Formula & System & Functional & Remark & Initial-state O 1s core-level binding energy shift relative to the O average in the defect-free film [eV] & Initial-state chemical shift of the O 1s XPS binding energy from the same atom's defect-free value [eV] \\
\hline
InGaZnO4 in a low-density amorphous state at 5.53 g/cm³ & O atom (bonded to 1 In, 1 Ga and 1 Zn; to 1 In, 1 Ga and 2 Zn without the defect; 2.52 Å from the defect) at interstitial H (charge -1; as H on metal; nearest metals Zn at 1.7 Å, In at 1.9 Å, Zn at 3.0 Å, Ga at 3.3 Å and Ga at 3.5 Å) & DFT (r2SCAN) & not checked against measurements; a learned potential made the glass; usually not the lowest form at this charge; without the cell's charged background, about 0.2 eV higher per unit of positive charge; with the core hole its sign may differ & -0.35 & -0.35 \\